Relaxed structures from a DFT study of the reaction Si2Cl6* → SiCl2SiCl3* + Cl* on Si-terminated IrSi(011) (axes b < a < c) precovered with 3.8 PF3 per nm²

They can include metastable forms and reference structures, such as a clean host or a free molecule. Learned potentials proposed many of the starting structures, and made any amorphous part.

A slab (F18Ir48P6Si48), relaxed in rev-vdW-DF2 with the first 48 atoms held:
120
Lattice="13.176 0 0 -5.5698 11.9409 0 0 0 27.5" pbc="T T F"
Si 6.923 2.416 6
Si -0.296 2.818 6
Si 2.237 5.401 6
Si 8.194 5.803 6
Si -2.449 8.386 6
Si 3.507 8.788 6
Si 6.04 11.371 6
Si -1.179 11.774 6
Ir 0.398 0.6 6.788
Ir 4.62 2.107 6.788
Ir 8.888 3.585 6.788
Ir -0.066 5.092 6.788
Ir 4.201 6.571 6.788
Ir 8.423 8.078 6.788
Ir -0.485 9.556 6.788
Ir 3.737 11.063 6.788
Ir 6.696 0.194 7.05
Ir 10.963 1.672 7.05
Ir 2.009 3.179 7.05
Ir 6.277 4.657 7.05
Ir -2.677 6.164 7.05
Ir 1.59 7.643 7.05
Ir 5.812 9.15 7.05
Ir -3.096 10.628 7.05
Si 2.703 0.961 7.837
Si 8.66 1.364 7.837
Si 11.193 3.947 7.837
Si 3.973 4.349 7.837
Si 6.506 6.932 7.837
Si -0.713 7.334 7.837
Si 1.82 9.917 7.837
Si 7.777 10.319 7.837
Si 12.434 0.724 8.916
Si 5.215 1.126 8.916
Si 7.747 3.709 8.916
Si 0.528 4.111 8.916
Si 3.061 6.694 8.916
Si 9.018 7.096 8.916
Si -1.625 9.68 8.916
Si 4.331 10.082 8.916
Ir 10.131 0.415 9.704
Ir 1.222 1.894 9.704
Ir 5.444 3.401 9.704
Ir 9.712 4.879 9.704
Ir 0.758 6.386 9.704
Ir 5.025 7.864 9.704
Ir -3.929 9.371 9.704
Ir 0.339 10.849 9.704
Ir 3.302 0.001 9.892
Ir 7.539 1.51 9.913
Ir -1.382 2.986 9.907
Ir 2.85 4.497 9.913
Ir 7.112 5.966 9.909
Ir -1.841 7.464 9.908
Ir 2.421 8.955 9.912
Ir 6.649 10.45 9.897
Si 3.526 2.274 10.71
Si 4.833 5.642 10.724
Si 9.473 2.681 10.788
Si -1.152 5.234 10.78
Si 7.348 8.216 10.778
Si 0.091 8.635 10.76
Si 2.679 11.201 10.769
Si -4.612 11.644 10.766
Si 3.877 8.148 11.842
Si -0.788 11.074 11.831
Si 5.306 11.43 11.85
Si 0.072 2.148 11.868
Si 6.201 2.506 11.856
Si 8.581 5.128 11.884
Si 1.416 5.463 11.866
Si -3.204 8.41 11.855
Ir 6.904 0.266 12.508
Ir 10.958 1.879 12.534
Ir 1.563 7.845 12.522
Ir 5.995 9.238 12.527
Ir -3.11 10.81 12.466
Ir 2.161 3.256 12.553
Ir 6.314 4.843 12.594
Ir -2.496 6.233 12.557
Ir 4.225 1.316 12.755
Ir 3.661 5.857 12.761
Ir 8.332 2.841 13.241
Ir -0.466 4.318 13.203
Ir 8.009 7.28 13.187
Ir -1.032 8.881 13.199
Ir 3.326 10.228 13.226
Ir 7.462 11.846 13.178
Si 8.224 9.612 13.336
Si 9.144 0.619 13.37
Si 1.928 1.049 13.354
Si 4.413 3.619 13.355
Si -0.281 6.658 13.427
Si 5.618 7.033 13.355
Si 0.987 10.046 13.352
Si 10.36 4.042 13.453
P -1.676 9.409 15.236
P 7.616 2.593 15.324
P 0.215 3.977 15.267
P 8.249 6.811 15.329
P 3.43 9.48 15.31
P 6.942 11.834 15.326
F -1.301 10.856 15.742
F 1.371 4.919 15.786
F 4.506 8.444 15.829
F -3.162 9.388 15.792
F 7.436 1.136 15.922
F 0.791 2.624 15.852
F 6.242 3.164 15.854
F 2.17 8.739 15.925
F 11.591 0.999 15.982
F 7.461 5.615 15.996
F 9.66 6.512 15.975
F 6.246 10.576 15.98
F 7.778 7.922 16.346
F -5.031 11.919 16.345
F -0.817 4.265 16.429
F -1.023 8.602 16.428
F 3.582 10.558 16.447
F 8.554 3.148 16.462
